Computed values

surface reaction CH$_{2}$C(O)CHC(CH$_{2}$)O(ads) + O(ads) → CH$_{2}$C(O)CHC(CH)O(ads) + OH(ads) on Ir(100)
functional: harmonic transition-state theory on r2SCAN+rVV10//rev-vdW-DF2
remark: the same calculation in rev-vdW-DF2 missed its lab check on barriers
log10 of the forward rate constant in site⁻¹ s⁻¹ at 200 °C and unit coverages: 1.7
log10 of the forward rate constant in site⁻¹ s⁻¹ at 300 °C and unit coverages: 3.6
log10 of the forward rate constant in site⁻¹ s⁻¹ at 400 °C and unit coverages: 5.0
300 °C reverse rate constant per site at unit coverages, log10(k/s⁻¹): 2.4

zircon (ZrSiO$_{4}$), Y substituting for Zr neighboring Y substituting for Zr (YZr–YZr), charge -1, spin 1/2, about Cs symmetry, nucleus: O with 1 Si at 1.68 Å and 2 Y at 2.34 to 2.47 Å, with the most spin
functional: r2SCAN on HSE06 geometries
C$_{Q}$(¹⁷O): -9.21 MHz
Voronoi spin population of the atom: 0.568 electrons

wurtzite AlN (P63mc), Hf on Al's site next to Y on Al's site, charge 0, spin 1/2, about C1 symmetry, nucleus: Al with 4 N at 1.85 to 1.92 Å, 3.07 Å from the atom with the most spin
functional: DD-PBE0 on HSE06 geometries
quadrupole coupling constant C$_{Q}$(²⁷Al): 3.79 MHz
Voronoi spin population of the atom: 0.100 electrons

α-aluminum(III) oxide (R-3c, no. 167), Co substituting for Al (CoAl), q = -2, S = 1, approximate C3 symmetry
functional: DD-PBE0 on HSE06 geometries
total spin-up minus spin-down population of the Al atoms: -0.01 electrons
total spin-up minus spin-down population of the Co atoms: 1.90 electrons
total spin-up minus spin-down population of the O atoms: 0.11 electrons

cubic boron monoarsenide (F-43m, no. 216), C substituting for As neighboring a B monovacancy (CAs–VB), charge -1, C3v symmetry, atom: the defect's C, with 3 B as neighbours
functional: r²SCAN
remark: the ground state's spin is unsure; another spin is lower in r2SCAN
on-site IFC along the stiffest principal axis (rest of the lattice fixed): 23.1 eV/Å²
on-site IFC (intermediate axis, other atoms fixed): 23.1 eV/Å²
minimum principal value of the onsite force-constant tensor Φ$_{ii}$ (all other atoms clamped): 10.5 eV/Å²

polar orthorhombic (Pca21) HfO2 with Sr on 3.12% of the cation sites and Ta on 6.25% of the cation sites, stress-free, one quasi-random Hf29Ta2SrO64 cell
functional: GGA-PBEsol
remark: not checked against measurements
one third of the trace of the optical dielectric tensor: 5.18

rutile titanium(IV) oxide, vanadium substituting for Ti, net charge +1 e
functional: r²SCAN
q$_{Bader}$(O) averaged over 3 atoms 1.8 Å from the defect center: -1.06 e
q$_{Bader}$(O) averaged over 2 atoms 2.0 Å from the defect center: -1.14 e
Bader atomic charge at a single O site (distance to defect centre: 2.1 Å): -1.13 e
q$_{Bader}$(Ti) averaged over 2 atoms 3.0 Å from the defect center: 2.33 e
Bader atomic charge at a single O site (distance to defect centre: 3.3 Å): -1.17 e
Bader atomic charge at a single O site (distance to defect centre: 3.4 Å): -1.16 e

Si(110), with one H on each top Si atom, etch step (*Si)Si(OH)3 + HF(g) → *SiH + SiF(OH)3(g) (HF breaking the last Si-Si back bond; once the site has reacted with 2 H2O), 1.25 nm² cell
functional: r2SCAN+rVV10
remark: may include the relief of strain in an etched pit
change in outward dipole moment per cell after the reaction step and removal of any gaseous product, relative to the surface before the step: -0.08 e Å

one oxygen atom introduced into the amorphous VN structure, begun with parallel moments, mean over cells, at the most stable site
functional: GGA-PBEsol
remark: a most stable site has a host atom moved to another place, and a lower one may have been missed; a learned potential made the glass
minimum O–host separation: 1.94 angstrom
CN of O: 4

amorphous Al$_{2}$O$_{3}$ with an orthorhombic Hf$_{0.5}$Zr$_{0.5}$O$_{2}$(100) overlayer, O atom (bonded to 3 Al at 1.77 to 1.85 Å; 2.7 Å from the defect's centre; 2.4 Å into the amorphous Al2O3 from the interface) at an O vacancy (charge -1; spin moment 1 μB; at the interface) in a stack
functional: PBEsol ΔSCF on HSE06 geometries
remark: atoms' shifts narrowly missed their lab check; one small model of the interface; the alloy is an ordered stand-in; the mean of any spin-split line; includes this model's interface dipole
O 1s BE shift with respect to the mean line of pristine o-Hf$_{0.5}$Zr$_{0.5}$O$_{2}$: 0.19 eV

bare monoclinic HfO2(-111), surface Hf atom (bonded to 6 O, and to O of the adsorbate; 1.4 Å below the adsorbate-free surface's top heavy atom; one of 3 alike) beside intact adsorbed dicobalt hexacarbonyl tert-butylacetylene, coverage 0.76 per nm²
functional: PBEsol ΔSCF on r2SCAN+rVV10 geometries
remark: its lab check passed, but had no case like this; its calibration, in a metal, may not carry over; at best metastable, as a reacted form is lower; less sure, as electrons probably drifted into a level that the hole pulls down; less sure for a transition metal in a compound
Hf 4f7/2 binding energy (referenced to the vacuum level of the adsorbate-free surface, calibrated to one measured line): 21.33 eV

the gas-phase dissociative ionization e⁻ + GeMe3(NCO) → GeMe2(NCO)⁺ + CH3 + 2 e⁻
functional: CCSD(T)//ωB97X-D3(BJ)
remark: not checked against measurements
thermochemical threshold at 0 K: 10.32 eV

amorphous In-Ga-Zn oxide (In:Ga:Zn = 3:2:1), Ga atom (neighbours O at 1.84, 1.84 and 1.85 Å; H at 1.63 Å; nearest metal In at 3.04 Å; 1.63 Å from the defect) at an O vacancy holding one H (charge +1; as H on metal; the missing O was bonded to 1 In, 2 Ga and 1 Zn; nearest metals Ga at 1.9 Å, In at 2.4 Å, Zn at 2.5 Å, Ga at 2.6 Å and Ga at 3.5 Å)
functional: r2SCAN ΔSCF
remark: not checked against measurements; a learned potential made the glass; without the cell's charged background, about 0.2 eV higher per unit of positive charge
ΔBE(Ga 2p) relative to the Ga mean in the defect-free film: 0.35 eV

magnesium aluminium oxide spinel (Fd-3m, no. 227), Ce substituting for Al (CeAl)
functional: HSE06
remark: less sure for a partly filled d or f shell; the host's gap may be too narrow; not checked against measurements
transition level ε(0/+1) measured from the VBM: 3.83 eV
transition level ε(0/+1) measured down from the CBM: 3.35 eV

Ge(001)-(2×1) with all other surface sites capped by H, reaction PCl3(g) → PCl2* + Cl* (dissociative adsorption) at the two atoms of one dimer (bare Ge and bare Ge), 2.56 nm² simulation cell
functional: HSE06-D3(BJ)//r2SCAN+rVV10
remark: r2SCAN+rVV10 missed its lab check on barriers; a higher saddle may lie on the way
activation energy from the adsorbed state: 0.78 eV
apparent activation energy (TS relative to the separated reactants): -0.29 eV
reverse activation energy: 2.25 eV
overall reaction barrier, maximum energy rise from any state to a subsequent state: 0.78 eV

amorphous In-Zn oxide (In:Zn = 1:5), In atom (bonded to 5 O; 2.98 Å from the defect) at an O vacancy (charge 0; the missing O was bonded to 4 Zn; nearest metals Zn at 1.6 Å, Zn at 1.7 Å, Zn at 1.8 Å, Zn at 2.5 Å and In at 3.0 Å)
functional: r²SCAN
remark: not checked against measurements; a learned potential made the glass; it may ionize in a larger cell; with the core hole its sign may differ
initial-state ΔBE(In 1s) vs. the In mean in the defect-free film: 0.32 eV
initial-state In 1s core-level binding energy shift relative to the same atom in the defect-free structure: 0.01 eV